{"formula": "Rb4KF6", "sg": "R-3c", "xc": "r²SCAN", "avg. Bader vol. (Rb) [Å^3]": 26.0, "avg. Bader vol. (K) [Å^3]": 16.7, "avg. Bader vol. (F) [Å^3]": 17.9}
{"formula": "Pd5AgZn4", "sg": "P4/mmm", "xc": "r²SCAN", "avg. Bader vol. (Pd) [Å^3]": 16.6, "avg. Bader vol. (Ag) [Å^3]": 16.1, "avg. Bader vol. (Zn) [Å^3]": 11.1}
{"formula": "La2Ir", "sg": "P42/mnm", "xc": "r²SCAN", "avg. Bader vol. (La) [Å^3]": 30.7, "avg. Bader vol. (Ir) [Å^3]": 40.0}
{"formula": "FeTiNbO6 (iron titanium niobium oxide)", "sg": "P42nm, #102", "xc": "r2SCAN+U", "avg. Bader vol. (Fe) [Å^3]": 7.6, "avg. Bader vol. (Ti) [Å^3]": 6.8, "avg. Bader vol. (Nb) [Å^3]": 8.9, "avg. Bader vol. (O) [Å^3]": 12.5}
{"formula": "SrZn2GaSi", "sg": "I4mm", "xc": "r²SCAN", "avg. Bader vol. (Sr) [Å^3]": 18.4, "avg. Bader vol. (Zn) [Å^3]": 17.2, "avg. Bader vol. (Ga) [Å^3]": 21.1, "avg. Bader vol. (Si) [Å^3]": 23.4}
{"formula": "YGeSe", "sg": "P4/nmm, #129", "xc": "r²SCAN", "avg. Bader vol. (Y) [Å^3]": 15.0, "avg. Bader vol. (Ge) [Å^3]": 24.1, "avg. Bader vol. (Se) [Å^3]": 28.6}
{"formula": "V3Ni4Si4", "sg": "Immm", "xc": "r²SCAN", "avg. Bader vol. (V) [Å^3]": 10.5, "avg. Bader vol. (Ni) [Å^3]": 12.6, "avg. Bader vol. (Si) [Å^3]": 13.6}
{"formula": "Cu3GeTe4", "sg": "Pmn21", "xc": "r2SCAN+rVV10", "avg. Bader vol. (Cu) [Å^3]": 16.5, "avg. Bader vol. (Ge) [Å^3]": 21.0, "avg. Bader vol. (Te) [Å^3]": 33.9}
{"formula": "SrIn2As", "sg": "Amm2", "xc": "r2SCAN+rVV10", "avg. Bader vol. (Sr) [Å^3]": 19.9, "avg. Bader vol. (In) [Å^3]": 29.5, "avg. Bader vol. (As) [Å^3]": 32.7}
{"formula": "Y3Ir2Ge2", "sg": "Pbcm", "xc": "r²SCAN", "avg. Bader vol. (Y) [Å^3]": 16.1, "avg. Bader vol. (Ir) [Å^3]": 26.7, "avg. Bader vol. (Ge) [Å^3]": 22.5}
{"formula": "CaO2 (calcium oxide)", "sg": "C2/c, #15", "xc": "r²SCAN", "avg. Bader vol. (Ca) [Å^3]": 11.4, "avg. Bader vol. (O) [Å^3]": 12.7}
{"formula": "Sc3Nb2C4 (scandium niobium carbide)", "sg": "C2/m, #12", "xc": "r²SCAN", "avg. Bader vol. (Sc) [Å^3]": 9.7, "avg. Bader vol. (Nb) [Å^3]": 16.4, "avg. Bader vol. (C) [Å^3]": 15.1}
{"formula": "Sr2In", "sg": "Cmcm", "xc": "r²SCAN", "avg. Bader vol. (Sr) [Å^3]": 29.4, "avg. Bader vol. (In) [Å^3]": 56.2}
{"formula": "K3CePm2Se6 (potassium cerium promethium selenide)", "sg": "C2/m, #12", "xc": "r2SCAN+rVV10", "avg. Bader vol. (K) [Å^3]": 21.5, "avg. Bader vol. (Ce) [Å^3]": 21.4, "avg. Bader vol. (Pm) [Å^3]": 19.5, "avg. Bader vol. (Se) [Å^3]": 40.0}
{"formula": "Pd2ZnAl8", "sg": "C2/m", "xc": "r²SCAN", "avg. Bader vol. (Pd) [Å^3]": 29.3, "avg. Bader vol. (Zn) [Å^3]": 19.4, "avg. Bader vol. (Al) [Å^3]": 11.6}
{"formula": "Ca8As5Br", "sg": "I-4, #82", "xc": "r2SCAN+rVV10", "avg. Bader vol. (Ca) [Å^3]": 14.7, "avg. Bader vol. (As) [Å^3]": 40.6, "avg. Bader vol. (Br) [Å^3]": 35.6}
{"formula": "intermetallic TiPd4Zn3", "sg": "I4/mmm, #139", "xc": "r²SCAN", "avg. Bader vol. (Ti) [Å^3]": 9.5, "avg. Bader vol. (Pd) [Å^3]": 17.3, "avg. Bader vol. (Zn) [Å^3]": 11.8}
{"formula": "Tl3CdNp2O9", "sg": "P-3m1", "xc": "r2SCAN+U", "avg. Bader vol. (Tl) [Å^3]": 24.3, "avg. Bader vol. (Cd) [Å^3]": 13.7, "avg. Bader vol. (Np) [Å^3]": 13.7, "avg. Bader vol. (O) [Å^3]": 13.4}
{"formula": "intermetallic BaAuAlSn2", "sg": "I4mm, #107", "xc": "r²SCAN", "avg. Bader vol. (Ba) [Å^3]": 27.1, "avg. Bader vol. (Au) [Å^3]": 31.1, "avg. Bader vol. (Al) [Å^3]": 14.9, "avg. Bader vol. (Sn) [Å^3]": 29.2}
{"formula": "CrCo5Al4", "sg": "P4/mmm", "xc": "r²SCAN", "avg. Bader vol. (Cr) [Å^3]": 10.0, "avg. Bader vol. (Co) [Å^3]": 16.7, "avg. Bader vol. (Al) [Å^3]": 5.1}
{"formula": "NaFeGe2O6", "sg": "C2/c", "xc": "r2SCAN+U", "avg. Bader vol. (Na) [Å^3]": 8.3, "avg. Bader vol. (Fe) [Å^3]": 7.7, "avg. Bader vol. (Ge) [Å^3]": 7.5, "avg. Bader vol. (O) [Å^3]": 14.4}
{"formula": "cuspidine-type Nd4Al2O9", "xc": "r²SCAN", "avg. Bader vol. (Nd) [Å^3]": 17.1, "avg. Bader vol. (Al) [Å^3]": 3.6, "avg. Bader vol. (O) [Å^3]": 16.8}
{"formula": "CuFe5(PO4)6", "sg": "R3, #146", "xc": "r2SCAN+U", "avg. Bader vol. (Cu) [Å^3]": 7.8, "avg. Bader vol. (Fe) [Å^3]": 7.9, "avg. Bader vol. (P) [Å^3]": 2.8, "avg. Bader vol. (O) [Å^3]": 14.8}
{"formula": "GeF3", "sg": "R-3, #148", "xc": "r²SCAN", "avg. Bader vol. (Ge) [Å^3]": 9.9, "avg. Bader vol. (F) [Å^3]": 14.8}